Calculated properties

[PET-OMat-S (machine-learned potential)] trigonal Hf2Ni4ZnGa (P312): formation energy = -0.5 eV/atom
[DFT-PBEsol] Re3Ge (I4/mmm): density = 18.15 g/cm³, mean distance to the nearest neighbour = 2.654 Å, lattice constant a = 3.753 Å, lattice constant c = 8.199 Å, mean distance from the Re site to its 12 nearest neighbours = 2.738 Å
[DFT-PBEsol] hexagonal RbGeBi (P6_3mc): elastic constant C44 = 13.49 GPa, Poisson's ratio (Hill average) = 0.269, longitudinal speed of sound in a polycrystal = 2.717 km/s, transverse speed of sound in a polycrystal = 1.526 km/s, elastic Debye temperature = 154.2 K
[hybrid DFT (HSE06)] NbMo2Ge2Si4 (Fmm2): formation energy = -0.4 eV/atom